Computed values

Q: What does DFT (PBEsol) give for wurtzite GaP (P63mc) (+4.5% (11-20) biaxial strain, out-of-plane dimension fixed)?
A: The energy relative to the unstrained cell is 47.09 meV/atom and the mean in-plane stress, positive in tension is 7.752 GPa.

Q: What does DFT (PBEsol) give for Pt3NiAl4 (R3) (-1.2% biaxial strain in the (0001) plane)?
A: The energy relative to the unstrained cell is 4.124 meV/atom and the mean in-plane stress, positive in tension is -3.965 GPa.

Q: What does DFT (PBEsol) give for CdInAlO4 (R3m) (-1.5% uniaxial strain along [0001])?
A: The energy relative to the unstrained cell is 1.665 meV/atom and the uniaxial stress, positive in tension is -2.851 GPa.

Q: What does PET-OMat-S (machine-learned potential) give for LiScF4 (R-3m) (+4.5% shear strain between [0001] and [1-100])?
A: The energy relative to the unstrained cell is 2.265 meV/atom and the shear stress is 1.475 GPa.

Task: estimate the PET-MAD-S 1.6 (machine-learned potential) result for Ba2ZrNbO6 (P4/mmm) (-4.5% uniaxial strain along [001], other dimensions held).
Answer: energy relative to the unstrained cell 34.06 meV/atom and uniaxial stress, positive in tension -18.49 GPa

Q: What does GFN1-xTB (tight binding) give for Al4PAs3 (Pmm2) (+1.5% biaxial strain in the (001) plane)?
A: The energy relative to the unstrained cell is 2.431 meV/atom and the mean in-plane stress, positive in tension is 1.174 GPa.

Q: What does PET-OMAD-S (machine-learned potential) give for GeO8TiZr2 (Cm) (+1% isotropic strain within the (100) plane)?
A: The energy relative to the unstrained cell is 1.659 meV/atom and the mean in-plane stress, positive in tension is 2.022 GPa.

Task: estimate the PET-OMat-S (machine-learned potential) result for Hf2O8TiZr (P-42m) (-1.5% isotropic strain within the (001) plane).
Answer: energy relative to the unstrained cell 6.390 meV/atom and mean in-plane stress, positive in tension -6.196 GPa

Q: What does PET-MAD-S 1.6 (machine-learned potential) give for C3N5Nb6Zr2 (P3m1) (+3% isotropic strain within the (0001) plane)?
A: The energy relative to the unstrained cell is 26.00 meV/atom and the mean in-plane stress, positive in tension is 11.60 GPa.

Q: What does MACE-MPA-0 (machine-learned potential) give for SnSi4C (Cm) (-2.25% biaxial strain in the (010) plane, other dimensions held)?
A: The energy relative to the unstrained cell is 12.73 meV/atom and the mean in-plane stress, positive in tension is -4.954 GPa.

Task: estimate the PET-OMAD-S (machine-learned potential) result for Pb6S3SeTe2 (C2/m) (+0.5% isotropic strain within the (100) plane).
Answer: energy relative to the unstrained cell 0.382 meV/atom and mean in-plane stress, positive in tension 0.422 GPa

Q: What does MACE-MPA-0 (machine-learned potential) give for N4Ti3Zr (Pm-3m) (uniaxially strained by -1% along [001])?
A: The energy relative to the unstrained cell is 1.511 meV/atom and the uniaxial stress, positive in tension is -4.738 GPa.